First-principles data

[r²SCAN on HSE06 geometries] polar orthorhombic hafnium(IV) oxide [No. 29], F–C complex (F_O–C_O), charge 0, spin 1/2, on the O site with 3 Hf at a mean 2.10 Å and the O site with 4 Hf at a mean 2.18 Å, about C1 symmetry, nucleus: C with 4 Hf at 2.14 to 2.23 Å, part of the defect and with the most spin (remark: this charge is never the stable one; the electron may be partly the host's own; in a test radical the isotropic part was over 25% off the all-electron value): carbon-13 contact hyperfine coupling = 81.3 MHz, axial component b of the carbon-13 hyperfine tensor (A∥ = a + 2b) = 60.2 MHz
[DD-RSH-CAM] zinc-blende gallium(III) antimonide, Au interstitial (remark: an unsure finite-size correction; a lower state may be missing; a charge may not be stable; unreliable, as a larger cell changes the relaxation energy greatly; this method missed its lab check on levels): Franck-Condon shift dFC for capture of a hole by a center of charge 0 = 0.27 eV, average phonon energy ⟨ħω⟩ for hole trapping at a defect of charge 0 = 11 meV
[ωB97X-D3(BJ)] protolysis of Ta(N(CH3)2)5 by CH3OH in the gas phase, giving Ta(N(CH3)2)4(CH3O) and HN(CH3)2: ΔS‡(298 K, 1 bar) relative to separated reactants on the singlet surface = -196.4 J/(mol K), zero-point energy of the singlet transition state relative to the separated reactants = 2.6 kJ/mol
[rev-vdW-DF2] amorphous SiO2 surface model (OH coverage = 4.1 nm⁻²), band of the O-H stretch of hydrogen-bonded OH bonded to Si (the lower in wavenumber of 2 such; one mode per cell) at the reacting site after the step O-H* + O-Ru(C5H5)* → (O)2Ru* + CpH (earlier: RuCp2 binds at O-H and loses Cp as CpH), 1.5 nm² supercell (remark: such values missed their lab check in r2SCAN+rVV10; one small patch, and a learned potential made the glass; the product may have lower forms): harmonic frequency = 3298 cm^-1